{"formula": "Mn3GaN", "sg": "Pm-3m", "xc": "r²SCAN", "formation energy [eV/atom]": -0.41}
{"formula": "Li3Ti2V3O10", "sg": "C2/m", "xc": "r²SCAN+U", "shear modulus μ [GPa]": 59, "E-modulus [GPa]": 149}
{"formula": "MgHf5N5", "sg": "C2/m", "xc": "r²SCAN", "mass density [g/cm^3]": 12.01, "decomposition energy (negative if stable) [meV per atom]": 98, "E_coh [eV/atom]": 6.87, "density of states at the Fermi energy [per eV per atom]": 0.24}
{"formula": "Na4CuTeO6 (011) surface", "sg": "P2/c", "xc": "r²SCAN", "surface energy σ [J m⁻²]": 0.73}
{"formula": "K2Pb2Te3", "sg": "C2/c", "case": "(010) surface", "xc": "r²SCAN+rVV10", "surface energy σ [J m⁻²]": 0.28}
{"formula": "CaMnZr2O6", "sg": "R3", "case": "(10-11) surface, on: cation", "xc": "r²SCAN+U", "remark": "with the NH3 split", "E_ads (NH3, metal/metalloid ion site) [eV]": -1.31}
{"formula": "ZnIn2SnO6", "sg": "R3", "case": "nickel-for-tin substitution", "xc": "r²SCAN, against HSE06's band edges", "donor level below the CBM [eV]": 2.12, "defect acceptor level above the valence band edge [eV]": 2.43, "ionisation energy of the defect's deepest level with respect to the closer band edge [eV]": 0.85}
{"formula": "Sr3Au2Zn3 (010) surface", "sg": "Cmcm", "xc": "RPBE", "E_ad of O using RPBE [eV]": -1.40, "E_ad of C using RPBE [eV]": 3.30, "ΔE_C* − ΔE_O* (RPBE) [eV]": 4.70}
{"formula": "BaGa2O4", "sg": "Pmmn", "case": "(010) surface", "xc": "r²SCAN", "surface energy σ [J m⁻²]": 1.02}
{"formula": "BaCuAgBiSb", "sg": "P4/nmm", "xc": "r²SCAN+rVV10", "remark": "with spin-orbit coupling", "decomposition energy (negative if stable) [meV per atom]": 53}
{"formula": "ordered CdTe0.25Se0.75", "sg": "Pmm2", "xc": "the study of doping limits (r²SCAN+rVV10, against HSE06's band edges)", "n-type Fermi-level pinning position below the conduction band edge [eV]": -0.74, "E_pin(p-type) − E_VBM [eV]": -0.19}
{"formula": "Ba3In2Sn2", "sg": "Immm", "case": "(001) surface", "xc": "r²SCAN", "electron work function [eV]": 1.85}
{"formula": "Cd5ZnO6", "sg": "C2/m", "case": "beryllium interstitial", "xc": "r²SCAN", "ΔV_rel(Be_i) [Å^3]": 17.5, "net cell magnetic moment change ΔM for one added Be atom [Bohr magnetons]": 0.00}
{"formula": "Sr4Al6WO16", "sg": "I-43m", "xc": "r²SCAN", "theoretical lowest direct bandgap [eV]": 4.16}
{"formula": "Zr9O2N4 (11-22) surface", "sg": "P-3c1", "xc": "r²SCAN", "surface energy σ [J m⁻²]": 2.06}
{"formula": "Ru2Pt3 (0001) surface", "sg": "R-3m", "xc": "r²SCAN", "surface energy σ [J m⁻²]": 1.32}
{"formula": "θ-TaN", "sg": "P-6m2", "measured": "TaN (phase not stated): formation enthalpy = -58.2 kcal/mol (298 K)", "xc": "r²SCAN", "formation energy [eV/atom]": -1.33}
{"formula": "LiDyW2O8", "sg": "P2/c", "xc": "r²SCAN", "formation energy [eV/atom]": -2.76}
{"formula": "Zr3Ti2Ga3 (0001) surface", "sg": "P6_3/mcm", "xc": "r²SCAN+rVV10", "electron work function [eV]": 3.61}
{"formula": "Y36W5SbO72", "sg": "P-1", "xc": "r²SCAN", "volume [Å^3/atom]": 13.5}
{"formula": "SmNiSi3", "sg": "I4mm", "xc": "r²SCAN", "volume [Å^3/atom]": 16.1}
{"formula": "Ag", "sg": "Fm-3m", "measured": "mean surface energy = 1.14 J/m² (crystal-vapor)", "xc": "r²SCAN+rVV10", "average surface energy of the equilibrium crystal shape [J m⁻²]": 1.259, "fraction of the Wulff shape covered by the predominant {hkl} family [%]": 46, "Wulff shape flatness": 1, "elongation of the equilibrium crystal shape": 1, "sphericity of the Wulff shape": 0.96, "E_f of a 5 nm nanoparticle [eV/atom]": 0.169}
{"formula": "MnAl4 (121) surface", "sg": "I4/m", "xc": "r²SCAN", "r2SCAN energy change on adsorption of N2 without dissociation [eV]": -0.14}
{"formula": "MgZn2Te3 (100) surface", "sg": "Imm2", "xc": "r²SCAN+rVV10", "ionization potential (IP) [eV]": 5.76}